With HSE06@PBE, we obtain for MgCd2HgSe4 in Cm a computed band gap of 1.44 eV.